First-principles data

At the r²SCAN level, an In atom (with a share of the trapped electrons; neighbours O at 2.12, 2.12, 2.23 and 2.23 Å; nearest metal In at 2.88 Å; 3.61 Å from the defect) at an O vacancy (charge 0; the missing O was bonded to 3 In; nearest metals In at 2.1 Å, In at 2.2 Å, In at 2.8 Å, In at 3.6 Å and In at 3.6 Å) in a-InGaZnO (In:Ga:Zn = 10:1:1) (remark: a learned potential made the glass; it may ionize in a larger cell; includes a lasting rearrangement of the glass) shows a ns(defect) − ns(no defect) within the same atom's sphere of 0.12.